Computed values

formula & system & theory & remark & log10(net TOF / s⁻¹) at 150 °C, without competing reactions & log10(net TOF / s⁻¹) at 250 °C, without competing reactions & log10(net TOF / s⁻¹) at 350 °C, without competing reactions & log10(net TOF / s⁻¹) at 450 °C, without competing reactions \\
\hline
methylated amorphous SiO$_2$ with 2.8 Si-CH$_3$/nm² and 1.4 OH/nm² (model of SiOCH) & reaction BuPO3H2 → O2P(OH)Bu* + H* (by O-H scission, opening one of the surface's Si-O bonds; BuPO3H2 = butylphosphonic acid), 1.45 nm² slab cell, gas phase at 10 Pa & transition-state theory on HSE06-D3(BJ)//r2SCAN+rVV10 & r2SCAN+rVV10 missed its lab check on sticking probabilities; a lower path may exist; one patch of a glass that a learned potential made; the product can fall back, so it assumes a further step that takes 1 s; the slab may have a lower form; with estimated vibrations & -9.3 & -10.4 & -11.4 & -12.2 \\